When Sc₄GaN₅ in R3m is calculated with PET-MAD-S 1.6+D3(BJ) (machine-learned potential) (remark: without LO-TO splitting), the highest phonon wavenumber at q = 0 (without LO–TO splitting) is 697 cm-1.
When Sc₃PS₇ in R3m (external pressure of 4 GPa) is calculated with DFT (PBE), the calculated band gap Eg is 1.16 eV.
We ran AM05 on Sr2InTaO6 in P4/mmm and found that its effective mass of electrons is 0.43 m₀.
We ran DFT (r2SCAN) on Sr2ZrTiO6 in Pmm2 (at 8 GPa) and found that its calculated minimum vertical band gap is 3.034 eV.
We ran DFT (r2SCAN) on Ag₃Bi₂SbS₆ in P3̄m1 (remark: doubtful: it includes the strain energy of another functional's geometry) and found that its formation energy per atom is -0.28 eV per atom.
When Ga₄N₃P in P3m1 (-4.5% (101̄0) biaxial strain) is calculated with GFN1-xTB (tight binding), the strain-induced change in total energy is 33.43 meV atom⁻¹ and the average of the two in-plane principal stresses (tension taken as positive) is -7.990 GPa.
We ran vdW-DF-C09 on Fe₂Ni in P3̄m1 and found that its electronic density of states near the Fermi level (within about 0.2 eV) is 1.020 states/eV per atom, its Fermi velocity averaged over the Fermi surface is 2.884 10⁵ m/s, its spin polarisation near the Fermi level is -62.01 % and its maximum atom-resolved spin moment is 2.553 μ_B.
When Ge₇Si in Pmm2 is calculated with DFT (LDA) (remark: without LO-TO splitting), the highest phonon wavenumber at q = 0 (without LO–TO splitting) is 397 cm-1.
When In2GaAlO6 in P-6m2 is calculated with DFT (PBE), the formation energy per atom is -1.99 eV per atom.
We ran DFT (PBEsol) on TiNbC2 in P4/mmm (+3% biaxial strain in the (001) plane) and found that its lattice constant a is 3.192 angstrom, its c lattice constant is 4.324 angstrom, its calculated density is 6.211 g/cc, its average distance from each atom to its closest neighbor is 2.162 angstrom, its distance from carbon to the closest atom in its first coordination shell is 2.162 angstrom and its maximum first-shell C–neighbour separation r_max is 2.257 angstrom.
When ZrTi₃Si₄ in Pm is calculated with DFT (LDA) (remark: doubtful: it includes the strain energy of another functional's geometry), the formation energy per atom is -0.87 eV per atom.
We ran PW91 on AgCuN in P6̄m2 (remark: doubtful: it includes the strain energy of another functional's geometry) and found that its energy relative to the P63/mmc phase is -179.7 meV atom⁻¹.
When silver gallium telluride in I4/mcm is calculated with PET-MAD-S 1.6 (machine-learned potential), the formation energy per atom is 0.06 eV per atom. Experimentally, AgGaTe2 (I-42d) has a formation enthalpy of -119.6 kJ/mol, or -0.3099 eV/atom (298 K, EMF).
We ran PET-MAD-S 1.6 (machine-learned potential) on ZrHfGe₂ in Pmmn and found that its formation energy per atom is -0.52 eV per atom.
We ran DFT (PBE) on Zr₂TiSnS₈ in C2/m (+1.6% (100) biaxial strain) and found that its maximum first-shell Ti–neighbour separation r_max is 2.468 angstrom and its ε⊥ (normal to the (100) plane) is -1.504 %.
We ran DFT (PBEsol) on IrAs in P6₃/mmc and found that its atomic volume is 16.4 Å³ per atom.
We ran PET-OMAD-S (machine-learned potential) on Ca₂ZnN₂ in I4/mmm and found that its VRH shear modulus G is 42.75 GPa, its Young's modulus (Voigt–Reuss–Hill average) is 109.5 GPa, its c11 is 142.6 GPa, its c12 is 43.06 GPa, its c13 is 41.68 GPa and its c33 is 223.1 GPa.
When ZrTiMo₂Si₄ in Pmm2 is calculated with DFT (PBE), the atomic volume is 15.8 Å³ per atom.
We ran PET-OMat-S (machine-learned potential) on Au₂PbS₃ in Cc and found that its formation energy per atom is -0.07 eV per atom.
When In₃GaP₂As₂ in Cm (-1% (001) biaxial strain) is calculated with DFT (PBE), the maximum first-shell Ga–neighbour separation r_max is 2.479 angstrom and the ε⊥ (normal to the (001) plane) is 0.825 %.
When NaSb in P63/mmc (started as NiAs type) is calculated with optB88-vdW, the energy relative to the P21/c phase is 436.4 meV atom⁻¹.
We ran PET-OMat-S (machine-learned potential) on RuAg in P-6m2 and found that its atomic volume is 15.6 Å³ per atom.
We ran PBE+D3(BJ) on Ga₅AlAs₆ in P3m1 (-1.6% uniaxial deformation along [11̄00]) and found that its calculated band gap Eg is 0.24 eV.
When Ni₂Pt₃PdSi₃ in Amm2 is calculated with DFT (PBEsol), the atomic volume is 13.4 Å³ per atom.